Relaxed structures from a DFT study of these cases:
- an O vacancy with added H near the interface of amorphous La2O3 on amorphous HfO2
- an O vacancy near the interface of amorphous La2O3 on amorphous HfO2

They can include metastable forms and reference structures, such as a clean host or a free molecule. Learned potentials proposed many of the starting structures, and made any amorphous part.

A periodic cell (HHf40La36O133, charge +2, net moment 1 μB), relaxed in r2SCAN:
210
Lattice="11 0 0 0 11 0 0 0 24.8596" pbc="T T T"
La 2.014 9.254 0.001
O 4.461 6.229 0.244
Hf 9.64 7.163 0.217
O 8.286 2.232 0.335
La 1.148 4.81 0.42
O 0.591 7.446 0.637
O 0.761 10.863 0.89
La 7.667 10.611 0.959
La 4.482 2.019 1.053
La 7.61 4.391 1.351
O 6.002 8.616 1.523
O 9.033 8.581 1.46
O 0.258 3.018 1.555
O 9.514 5.713 1.659
O 2.911 8.545 2.011
O 6.009 0.657 2.293
O 4.157 3.722 2.504
La 3.978 6.061 2.654
O 1.49 5.653 2.869
O 6.359 5.815 2.855
La 0.749 0.754 2.985
La 0.663 7.882 2.991
La 4.604 9.793 3.138
O 9.418 0.294 3.349
La 7.795 7.656 3.263
O 3.221 0.736 3.526
O 8.085 3.547 3.498
La 10.548 4.209 3.638
La 7.495 1.305 4.104
O 9.844 7.586 4.438
O 6.971 9.589 4.356
O 0.951 9.819 4.359
O 0.917 2.555 4.531
La 3.349 2.893 4.569
O 4.061 5.216 4.927
La 6.404 4.665 4.95
O 4.137 8.434 5.008
La 9.755 9.967 5.49
O 7.3 6.642 5.585
O 5.808 2.528 5.739
O 10.117 4.215 5.965
La 2.654 10.589 5.983
O 8.535 0.87 6.155
La 6.17 8.628 6.359
La 2.938 6.773 6.46
O 2.695 1.883 6.598
La 9.518 6.367 6.606
La 0.221 2.301 6.908
O 0.71 7.06 6.954
O 0.451 10.788 6.993
O 5.147 10.61 7.141
O 8.698 8.679 7.392
La 6.809 1.222 7.636
O 2.792 8.909 7.59
O 3.852 5.431 8.04
La 3.829 3.134 8.319
La 0.564 8.832 8.462
O 5.69 7.974 8.709
O 1.448 3.021 8.814
O 9.127 6.146 8.975
La 4.184 9.806 9.215
O 6.316 2.94 9.373
La 7.882 8.113 9.535
O 4.014 1.127 9.618
O 7.037 10.898 9.72
O 1.985 7.178 10.005
O 1.809 10.314 9.983
La 8.188 4.376 10.061
La 4.425 6.351 10.126
La 0.976 5.021 10.166
O 10.007 9.057 10.456
La 9.269 0.236 10.646
O 10.243 3.43 10.631
O 3.255 4.089 10.62
La 1.886 1.445 10.688
O 6.821 6.223 11.035
La 5.795 1.378 11.124
O 4.09 8.525 11.546
La 1.494 8.741 11.729
O 10.992 0.888 12.271
O 8.158 1.571 12.313
O 10.974 6.973 12.334
O 7.986 9.844 12.312
O 3.666 1.476 12.364
O 8.491 4.827 12.437
O 1.209 4.624 12.543
O 4.622 5.819 12.531
H 7.203 2.737 12.616
La 10.114 3.175 12.916
O 6.367 3.253 12.87
La 8.969 7.866 12.934
La 3.397 3.828 12.956
Hf 6.687 5.423 13.04
Hf 4.361 7.706 13.34
O 2.068 10.54 13.349
O 2.365 7.467 13.616
O 5.997 0.716 13.705
O 6.429 7.432 13.67
Hf 8.041 0.148 13.805
Hf 0.881 6.165 13.915
Hf 3.846 0.34 14.073
Hf 0.476 0.391 14.236
O 9.946 9.817 14.208
O 4.44 9.432 14.461
O 9.586 1.406 14.609
O 1.247 2.265 14.596
O 5.49 4.533 14.684
O 10.697 4.583 14.77
O 7.902 5.914 14.82
O 4.148 2.128 14.991
Hf 6.162 2.503 14.985
O 2.478 5.038 14.963
O 10.335 7.257 14.978
O 7.659 9.143 15.45
O 4.585 7.093 15.503
O 7.458 0.935 15.753
Hf 6.671 7.267 15.779
O 2.698 10.933 15.91
O 8.086 3.456 15.994
Hf 1.186 3.685 16.004
Hf 9.399 5.419 16.111
Hf 9.712 8.911 16.112
Hf 4.197 4.968 16.195
O 0.004 0.035 16.28
O 5.096 0.099 16.43
Hf 3.988 9.109 16.434
Hf 9.33 1.477 16.72
O 5.476 3.009 16.89
O 2.97 3.469 16.924
O 0.414 5.716 16.885
O 8.641 7.223 16.981
Hf 6.824 10.39 17.079
Hf 3.76 1.567 17.222
O 10.692 2.965 17.17
O 2.242 8.406 17.156
O 5.982 5.618 17.306
O 5.807 8.546 17.26
O 8.838 10.476 17.435
Hf 1.47 10.351 17.581
O 3.388 6.128 17.658
Hf 7.138 3.736 17.846
O 10.867 8.92 17.77
O 1.847 1.424 18.036
O 8.799 4.935 18.044
O 7.906 1.877 18.19
Hf 1.436 6.645 18.294
O 3.513 10.351 18.259
O 1.44 4.549 18.997
Hf 4.871 6.287 19.012
O 6.265 10.418 19.01
O 10.11 1.101 19.078
O 4.592 1.727 19.147
Hf 0.585 2.676 19.184
Hf 8.903 6.55 19.212
O 8.481 8.532 19.193
Hf 9.857 10.054 19.322
O 0.935 10.385 19.567
O 6.872 6.534 19.742
O 10.87 6.979 19.654
O 7.027 3.472 19.846
O 4.436 4.585 19.845
O 4.796 8.024 20.049
Hf 4.472 10.828 19.966
O 2.728 6.69 20.096
Hf 6.705 8.686 20.149
Hf 8.44 1.906 20.326
O 9.941 3.342 20.3
Hf 5.254 2.883 20.787
Hf 2.439 4.719 20.827
O 8.487 10.798 20.762
O 1.715 2.641 20.855
O 3.153 9.693 21.144
O 10.356 9.163 21.21
O 9.083 5.905 21.255
O 5.755 10.002 21.412
O 0.651 5.239 21.495
Hf 1.226 9.997 21.474
O 6.713 1.709 21.615
O 4.132 1.1 21.663
Hf 3.62 7.697 21.816
O 7.587 8.017 21.798
Hf 10.842 7.064 21.905
O 3.718 3.533 22.041
Hf 10.13 4.068 22.273
O 6.103 4.283 22.261
O 9.104 2.216 22.395
Hf 7.348 5.982 22.405
O 1.55 8.17 22.415
Hf 8.577 9.644 22.529
O 3 5.897 22.571
O 5.392 6.747 22.638
O 1.112 0.462 22.727
Hf 2.47 2.076 22.852
Hf 5.027 10.776 23.123
O 9.725 8.155 23.308
Hf 7.279 2.602 23.441
O 0.651 3.159 23.371
O 8.377 4.434 23.371
Hf 4.497 4.822 23.587
O 10.578 5.777 23.624
O 4.152 8.885 23.627
O 6.747 9.507 23.827
O 9.114 10.766 23.997
O 3.392 0.634 24.139
O 6.096 1.032 24.21
O 3.074 3.481 24.428
O 7.472 6.689 24.378
La 10.496 1.483 24.591
Hf 5.741 7.812 24.584
O 5.865 3.668 24.712

A periodic cell (HHf40La36O133, charge +2, net moment 1 μB), relaxed in r2SCAN:
210
Lattice="11 0 0 0 11 0 0 0 24.8596" pbc="T T T"
La 1.976 9.259 0.048
O 4.44 6.209 0.292
Hf 9.641 7.17 0.301
O 8.267 2.223 0.356
La 1.146 4.821 0.438
O 0.55 7.495 0.793
La 7.627 10.612 0.913
O 0.708 10.879 0.884
La 4.458 1.973 1.112
La 7.545 4.42 1.397
O 8.862 8.571 1.433
O 0.3 3.001 1.546
O 9.543 5.622 1.62
O 5.913 8.639 1.56
O 2.893 8.612 2.033
O 6.066 0.621 2.335
O 4.338 3.741 2.528
La 4.042 6.039 2.756
O 1.559 5.649 2.946
La 0.803 0.79 2.977
O 6.431 5.868 2.999
O 3.282 0.868 3.173
La 0.84 7.902 3.215
La 4.577 9.807 3.209
O 9.472 0.219 3.43
La 7.759 7.801 3.391
O 8.102 3.512 3.491
La 10.57 4.21 3.598
La 7.58 1.27 4.09
O 9.824 7.772 4.416
O 1.117 9.962 4.437
O 1.038 2.609 4.522
La 3.499 2.795 4.562
O 6.686 9.49 4.569
La 6.547 4.639 5.027
O 4.172 5.09 4.995
O 3.933 8.231 4.977
O 5.825 2.432 5.563
La 9.921 10.04 5.644
O 7.374 6.651 5.778
O 10.072 4.312 5.859
La 2.688 10.387 6.198
O 8.597 0.928 6.261
La 2.779 6.388 6.509
O 0.772 7.518 6.495
La 5.779 8.272 6.497
La 9.661 6.493 6.582
O 2.827 1.804 6.685
La 0.498 2.554 6.873
O 5.12 10.421 7.159
O 0.629 10.739 7.156
La 6.663 1.138 7.476
O 9.171 8.781 7.593
O 1.751 4.447 7.683
O 3.153 8.508 7.838
O 4.499 5.575 7.999
La 3.884 3.303 8.281
La 0.677 8.755 8.514
O 6.477 3.028 8.932
O 9.648 6.038 8.936
O 5.979 8.045 9.128
O 0.545 2.241 9.315
La 4.386 9.833 9.393
O 7.46 0.144 9.57
O 4.315 1.204 9.599
La 8.142 8.829 9.619
La 7.811 4.79 9.676
La 0.582 4.853 9.911
La 3.981 6.496 10.006
O 1.727 7.029 10.035
O 2.111 10.187 10.004
La 9.722 0.96 10.249
O 3.078 4.042 10.435
O 10.275 9.619 10.407
O 9.505 3.642 10.63
La 2.15 1.308 10.754
La 6.109 1.756 11.101
H 6.65 7.198 11.255
O 7.415 6.62 11.405
O 3.968 8.5 11.568
O 6.738 3.98 11.712
La 1.341 8.802 11.756
O 8.308 1.436 12.155
O 0.068 1.291 12.258
O 7.702 9.745 12.344
O 3.88 1.668 12.377
O 4.599 5.846 12.408
O 10.742 7.056 12.37
O 0.976 4.638 12.455
La 9.775 3.253 12.919
La 3.166 3.891 12.851
Hf 6.468 5.288 13.141
La 8.738 7.925 13.122
O 2.075 10.755 13.178
Hf 4.256 7.704 13.36
Hf 8.062 0.177 13.649
O 6.044 0.886 13.65
O 2.249 7.455 13.568
Hf 0.73 6.176 13.841
O 6.293 7.36 13.75
Hf 3.891 0.414 14.018
O 9.902 9.924 14.128
Hf 0.466 0.559 14.185
O 4.395 9.457 14.403
O 5.328 4.34 14.509
O 9.614 1.524 14.585
O 1.305 2.325 14.626
O 10.607 4.593 14.746
O 7.931 5.816 14.659
O 2.414 5.045 14.913
O 10.313 7.295 15.039
O 4.123 2.076 15.08
Hf 6.229 2.424 15.099
O 4.486 7.057 15.49
O 7.668 9.057 15.453
O 7.521 0.847 15.71
Hf 6.62 7.218 15.817
O 2.673 10.886 15.867
Hf 1.139 3.739 16.012
O 8.051 3.43 16.077
Hf 9.723 8.983 16.08
O 10.974 0.009 16.223
Hf 4.138 4.924 16.164
Hf 9.363 5.423 16.152
O 5.113 0.098 16.41
Hf 3.937 9.133 16.395
Hf 9.304 1.474 16.739
O 5.427 3.062 16.935
O 2.91 3.471 16.922
O 0.355 5.692 16.895
O 8.559 7.169 16.965
Hf 6.821 10.337 17.05
Hf 3.737 1.559 17.205
O 10.671 2.956 17.17
O 5.952 5.615 17.21
O 2.238 8.391 17.183
O 5.755 8.523 17.201
O 8.82 10.459 17.447
O 3.34 6.056 17.634
Hf 1.442 10.35 17.568
O 10.846 8.918 17.752
Hf 7.104 3.731 17.91
O 1.823 1.4 18.022
O 8.785 4.91 18.082
O 7.861 1.857 18.199
O 3.499 10.366 18.225
Hf 1.406 6.624 18.309
O 1.41 4.541 19
Hf 4.814 6.275 18.992
O 6.239 10.365 18.979
O 10.09 1.082 19.051
O 4.592 1.717 19.146
Hf 0.571 2.663 19.185
Hf 8.877 6.527 19.243
O 8.465 8.51 19.186
Hf 9.838 10.03 19.329
O 6.827 6.522 19.649
O 0.914 10.357 19.564
O 10.851 6.976 19.654
O 4.438 4.57 19.843
O 7.034 3.451 19.896
Hf 4.458 10.818 19.951
O 2.721 6.666 20.07
O 4.772 7.991 20.059
Hf 6.68 8.656 20.14
O 9.943 3.312 20.313
Hf 8.429 1.883 20.356
O 1.717 2.636 20.844
Hf 5.24 2.864 20.812
Hf 2.424 4.705 20.835
O 8.473 10.778 20.763
O 3.136 9.679 21.127
O 10.336 9.143 21.23
O 9.055 5.883 21.275
O 5.735 9.984 21.398
O 0.634 5.237 21.492
Hf 1.214 9.983 21.477
O 6.695 1.686 21.643
O 4.118 1.087 21.654
Hf 3.615 7.688 21.84
O 7.566 7.974 21.778
Hf 10.824 7.058 21.941
O 3.709 3.524 22.058
Hf 10.119 4.065 22.284
O 6.096 4.277 22.278
O 9.085 2.22 22.4
O 1.536 8.159 22.427
Hf 7.336 5.969 22.478
Hf 8.553 9.608 22.534
O 2.988 5.886 22.567
O 1.093 0.463 22.709
O 5.375 6.737 22.675
Hf 2.459 2.065 22.866
Hf 5.006 10.764 23.117
O 9.685 8.121 23.343
O 0.647 3.16 23.369
O 8.384 4.425 23.409
Hf 7.261 2.595 23.474
Hf 4.484 4.804 23.621
O 10.602 5.791 23.647
O 4.122 8.873 23.629
O 6.719 9.476 23.816
O 9.09 10.776 23.956
O 3.372 0.624 24.125
O 6.072 1.01 24.224
O 7.419 6.663 24.431
O 3.064 3.471 24.453
La 10.476 1.488 24.59
Hf 5.7 7.804 24.63
O 5.86 3.659 24.715

A periodic cell (HHf40La36O133, charge +2, net moment 1 μB), relaxed in r2SCAN:
210
Lattice="11 0 0 0 11 0 0 0 24.8596" pbc="T T T"
La 1.971 9.263 0.046
O 4.437 6.213 0.294
Hf 9.634 7.173 0.295
O 8.266 2.233 0.355
La 1.141 4.827 0.432
O 0.545 7.498 0.787
La 7.626 10.617 0.912
O 0.698 10.88 0.883
La 4.459 1.98 1.109
La 7.537 4.424 1.4
O 8.863 8.576 1.431
O 0.298 3.001 1.545
O 9.535 5.628 1.619
O 5.912 8.644 1.56
O 2.885 8.613 2.033
O 6.06 0.627 2.334
O 4.36 3.738 2.541
La 4.03 6.042 2.757
O 1.552 5.645 2.931
La 0.79 0.788 2.976
O 6.417 5.875 2.995
O 3.272 0.861 3.178
La 0.825 7.9 3.205
La 4.573 9.807 3.206
O 9.458 0.221 3.431
La 7.753 7.801 3.382
O 8.096 3.52 3.501
La 10.572 4.207 3.596
La 7.571 1.275 4.09
O 9.815 7.769 4.415
O 1.092 9.956 4.435
O 1.038 2.601 4.526
La 3.491 2.788 4.56
O 6.69 9.495 4.563
La 6.52 4.643 5.021
O 4.142 5.088 5.002
O 3.925 8.22 4.964
O 5.811 2.441 5.59
La 9.9 10.033 5.646
O 7.366 6.648 5.76
O 10.116 4.324 5.862
La 2.665 10.391 6.183
O 8.589 0.92 6.254
La 2.764 6.393 6.52
O 0.748 7.511 6.503
La 5.777 8.273 6.483
La 9.642 6.489 6.577
O 2.819 1.817 6.695
La 0.514 2.564 6.89
O 5.089 10.427 7.128
O 0.605 10.748 7.154
La 6.664 1.121 7.473
O 9.141 8.764 7.624
O 1.775 4.452 7.736
O 3.115 8.525 7.811
O 4.515 5.591 7.994
La 3.939 3.317 8.258
La 0.639 8.761 8.516
O 6.524 2.977 8.947
O 9.663 5.98 8.932
O 5.957 8.057 9.068
O 0.55 2.277 9.347
La 4.338 9.824 9.348
O 7.442 0.082 9.576
O 4.318 1.177 9.583
La 7.832 4.782 9.72
La 8.092 8.796 9.659
La 0.588 4.881 9.912
La 4.002 6.541 10.008
O 1.736 7.032 10.012
O 2.068 10.214 9.983
La 9.721 0.945 10.261
O 10.243 9.594 10.411
O 3.284 4.076 10.456
La 2.158 1.319 10.748
O 9.448 3.569 10.655
H 5.093 4.089 11.031
La 6.102 1.557 11.106
O 5.925 3.952 11.548
O 3.924 8.566 11.571
O 7.739 6.102 11.702
La 1.323 8.835 11.764
O 8.308 1.431 12.171
O 0.086 1.238 12.251
O 7.713 9.727 12.344
O 3.881 1.609 12.37
O 1.037 4.633 12.441
O 4.527 5.925 12.439
O 10.802 7.062 12.354
La 9.867 3.239 12.926
La 3.233 3.86 12.905
Hf 6.456 5.392 13.064
La 8.734 7.841 13.069
O 2.083 10.736 13.215
Hf 4.229 7.754 13.353
O 6.065 0.896 13.649
O 2.235 7.527 13.617
Hf 8.089 0.144 13.665
O 6.275 7.369 13.728
Hf 0.763 6.184 13.831
Hf 3.898 0.403 14.034
O 9.916 9.917 14.143
Hf 0.482 0.548 14.21
O 4.442 9.476 14.438
O 5.362 4.345 14.522
O 9.621 1.518 14.579
O 1.291 2.348 14.614
O 10.617 4.614 14.737
O 7.87 5.859 14.743
O 2.434 5.059 14.905
O 10.297 7.276 15.014
O 4.135 2.087 15.061
Hf 6.238 2.456 15.076
O 7.657 9.065 15.449
O 4.496 7.074 15.496
O 7.525 0.85 15.706
Hf 6.613 7.228 15.809
O 2.678 10.902 15.874
O 8.042 3.423 16.042
Hf 1.144 3.761 16.021
Hf 9.362 5.454 16.131
Hf 9.711 8.962 16.073
O 10.985 0.043 16.237
Hf 4.157 4.943 16.157
O 5.117 0.118 16.422
Hf 3.949 9.14 16.419
Hf 9.313 1.474 16.728
O 5.447 3.042 16.921
O 2.926 3.482 16.908
O 0.376 5.705 16.883
O 8.594 7.205 16.982
Hf 6.825 10.35 17.053
Hf 3.744 1.571 17.207
O 10.677 2.963 17.164
O 5.951 5.616 17.223
O 2.243 8.401 17.193
O 5.76 8.533 17.229
O 8.826 10.463 17.441
O 3.346 6.066 17.634
Hf 1.446 10.361 17.571
O 10.849 8.931 17.739
Hf 7.115 3.735 17.896
O 1.832 1.414 18.029
O 8.783 4.925 18.055
O 7.879 1.869 18.194
O 3.504 10.375 18.232
Hf 1.413 6.638 18.306
O 1.414 4.546 18.994
Hf 4.818 6.283 18.994
O 6.245 10.387 18.985
O 10.098 1.088 19.057
O 4.591 1.731 19.147
Hf 0.571 2.671 19.184
Hf 8.88 6.54 19.229
O 8.468 8.522 19.197
Hf 9.842 10.038 19.326
O 6.831 6.534 19.649
O 10.851 6.987 19.646
O 0.919 10.359 19.564
O 4.434 4.58 19.845
O 7.03 3.462 19.882
Hf 4.462 10.833 19.957
O 2.719 6.675 20.072
O 4.773 7.998 20.065
Hf 6.678 8.668 20.137
O 9.938 3.326 20.306
Hf 8.431 1.893 20.351
O 1.714 2.645 20.846
Hf 5.242 2.878 20.81
Hf 2.422 4.713 20.833
O 8.477 10.79 20.761
O 3.14 9.691 21.134
O 10.338 9.153 21.23
O 9.055 5.898 21.27
O 5.738 9.997 21.4
O 0.632 5.247 21.486
Hf 1.215 9.992 21.479
O 6.699 1.701 21.637
O 4.121 1.1 21.658
Hf 3.612 7.695 21.841
O 7.557 7.987 21.78
Hf 10.821 7.067 21.935
O 3.708 3.534 22.058
Hf 10.118 4.075 22.279
O 6.096 4.287 22.274
O 9.088 2.228 22.397
O 1.535 8.168 22.426
Hf 7.335 5.98 22.472
Hf 8.551 9.617 22.529
O 2.984 5.893 22.569
O 1.093 0.473 22.709
O 5.371 6.742 22.677
Hf 2.459 2.075 22.866
Hf 5.003 10.769 23.12
O 9.681 8.129 23.339
O 0.647 3.171 23.367
O 8.383 4.435 23.402
Hf 7.263 2.604 23.471
Hf 4.483 4.814 23.619
O 10.599 5.799 23.642
O 4.119 8.878 23.631
O 6.714 9.483 23.82
O 9.084 10.786 23.954
O 3.369 0.631 24.127
O 6.07 1.018 24.22
O 7.418 6.669 24.429
O 3.064 3.479 24.455
La 10.475 1.495 24.585
Hf 5.698 7.81 24.63
O 5.86 3.667 24.711

A periodic cell (HHf40La36O133, charge +2, net moment 1 μB), relaxed in r2SCAN:
210
Lattice="11 0 0 0 11 0 0 0 24.8596" pbc="T T T"
La 1.961 9.254 0.067
O 4.446 6.205 0.308
Hf 9.639 7.168 0.323
O 8.27 2.237 0.361
La 1.153 4.83 0.455
O 0.544 7.492 0.83
La 7.641 10.621 0.94
O 0.695 10.886 0.875
La 4.457 1.978 1.129
La 7.522 4.428 1.41
O 8.837 8.569 1.433
O 0.301 3.005 1.54
O 9.533 5.613 1.627
O 5.897 8.63 1.583
O 2.881 8.627 2.043
O 6.056 0.619 2.339
O 4.375 3.746 2.548
La 4.048 6.053 2.787
O 1.571 5.627 2.943
La 0.78 0.781 2.974
O 6.428 5.871 3.016
O 3.265 0.879 3.159
La 4.566 9.817 3.219
La 0.862 7.888 3.264
O 9.435 0.204 3.387
La 7.743 7.808 3.401
O 8.088 3.505 3.489
La 10.551 4.211 3.589
La 7.569 1.268 4.091
O 9.814 7.768 4.404
O 1.094 9.966 4.439
O 1.006 2.602 4.507
La 3.472 2.8 4.559
O 6.683 9.508 4.581
O 3.914 8.184 4.932
La 6.539 4.621 5.038
O 4.162 5.08 5.023
O 5.795 2.419 5.56
La 9.897 10.028 5.651
O 10.034 4.313 5.842
O 7.356 6.646 5.774
O 8.637 0.949 6.248
La 2.665 10.392 6.206
La 2.762 6.391 6.528
O 0.754 7.521 6.467
La 5.755 8.26 6.489
La 9.638 6.495 6.571
O 2.787 1.806 6.679
La 0.441 2.549 6.85
O 5.075 10.418 7.123
O 0.6 10.72 7.161
La 6.671 1.095 7.455
O 9.131 8.775 7.6
O 1.718 4.446 7.659
O 3.136 8.517 7.806
O 4.488 5.566 8.023
La 3.882 3.299 8.239
La 0.641 8.743 8.51
O 6.537 2.964 8.861
O 9.637 6.058 8.914
O 5.946 8.027 9.051
O 0.447 2.232 9.267
La 4.38 9.839 9.366
O 7.391 0.054 9.548
O 4.28 1.214 9.542
La 7.775 4.803 9.654
La 8.095 8.735 9.66
La 0.576 4.868 9.863
La 4.044 6.497 10.03
O 1.769 7.007 10.012
O 2.1 10.187 9.964
La 9.63 0.93 10.199
O 2.966 3.962 10.384
O 10.246 9.602 10.38
La 2.088 1.329 10.648
O 9.428 3.627 10.603
La 6.034 1.773 11.062
O 6.035 4.067 11.442
O 7.702 6.322 11.564
O 3.957 8.537 11.566
La 1.352 8.816 11.732
O 8.252 1.483 12.111
O 0.032 1.237 12.187
O 3.807 1.598 12.329
O 7.71 9.724 12.298
O 1.012 4.672 12.431
O 10.8 7.104 12.382
O 4.481 5.891 12.517
La 3.205 3.871 12.744
Hf 6.514 5.388 12.832
La 9.801 3.301 12.86
La 8.729 7.884 13.101
O 2.028 10.691 13.251
Hf 4.262 7.766 13.363
Hf 8.056 0.174 13.567
O 2.258 7.542 13.625
O 6.021 0.877 13.657
O 6.285 7.365 13.729
Hf 0.79 6.2 13.811
Hf 3.804 0.436 14.004
Hf 0.379 0.557 14.108
O 9.861 9.955 14.105
O 9.611 1.595 14.543
O 4.444 9.524 14.466
O 1.312 2.295 14.556
O 5.693 4.337 14.666
O 10.608 4.649 14.715
O 7.896 5.858 14.827
O 2.486 5.005 14.866
O 4.086 2.151 15.036
O 10.341 7.326 15.049
H 6.574 4.571 15.054
Hf 6.172 2.128 15.318
O 4.476 7.073 15.495
O 7.677 9 15.483
O 7.639 0.659 15.636
Hf 6.589 7.228 15.788
Hf 1.113 3.716 15.915
O 2.797 10.918 15.946
O 7.892 3.218 16.052
Hf 9.47 5.618 16.148
Hf 9.731 9.03 16.085
O 10.997 0.008 16.192
Hf 4.112 4.901 16.194
Hf 3.888 9.069 16.411
O 5.343 0.504 16.506
Hf 9.297 1.479 16.711
O 2.824 3.479 16.94
O 0.448 5.692 16.867
O 5.323 3.152 17.013
O 10.691 2.939 17.137
O 8.689 7.278 17.062
Hf 6.85 10.324 17.089
O 5.962 5.646 17.224
O 2.208 8.362 17.174
O 5.721 8.577 17.19
Hf 3.701 1.615 17.263
O 8.826 10.455 17.484
O 3.371 6.038 17.642
Hf 1.448 10.366 17.584
O 10.856 8.976 17.765
Hf 7.1 3.746 17.896
O 8.768 4.936 17.986
O 1.811 1.376 18.077
O 7.853 1.839 18.183
O 3.561 10.331 18.204
Hf 1.425 6.597 18.349
O 1.408 4.565 19.031
Hf 4.839 6.267 19.018
O 6.26 10.359 19.015
O 10.099 1.089 19.076
O 4.553 1.715 19.185
Hf 0.561 2.688 19.187
Hf 8.885 6.538 19.224
O 8.481 8.518 19.259
Hf 9.858 10.037 19.358
O 10.852 6.979 19.638
O 0.942 10.347 19.58
O 6.843 6.521 19.667
O 7.027 3.442 19.871
O 4.439 4.571 19.865
Hf 4.468 10.806 19.967
O 2.74 6.665 20.08
O 4.788 7.986 20.077
Hf 6.69 8.655 20.187
O 9.93 3.343 20.295
Hf 8.433 1.884 20.361
O 1.707 2.651 20.847
Hf 5.243 2.863 20.829
O 8.485 10.789 20.791
Hf 2.427 4.707 20.864
O 3.148 9.671 21.133
O 9.062 5.901 21.283
O 10.351 9.15 21.253
O 5.738 9.988 21.425
O 0.637 5.259 21.501
Hf 1.229 9.983 21.497
O 6.704 1.692 21.643
O 4.122 1.083 21.677
O 7.567 7.978 21.826
Hf 3.623 7.687 21.863
Hf 10.816 7.069 21.963
O 3.712 3.521 22.073
Hf 10.124 4.078 22.283
O 6.102 4.279 22.278
O 9.096 2.231 22.389
O 1.545 8.157 22.439
Hf 7.342 5.969 22.49
O 2.989 5.885 22.584
Hf 8.56 9.619 22.561
O 1.097 0.472 22.715
O 5.375 6.733 22.689
Hf 2.464 2.066 22.883
Hf 5.004 10.765 23.145
O 0.655 3.175 23.367
O 8.392 4.426 23.409
O 9.706 8.147 23.375
Hf 7.269 2.596 23.482
Hf 4.49 4.806 23.637
O 4.121 8.869 23.646
O 10.597 5.804 23.655
O 6.719 9.482 23.844
O 9.078 10.807 23.968
O 3.368 0.625 24.144
O 6.074 1.019 24.232
O 7.42 6.657 24.444
O 3.068 3.475 24.468
La 10.479 1.508 24.594
Hf 5.705 7.806 24.649
O 5.865 3.66 24.712
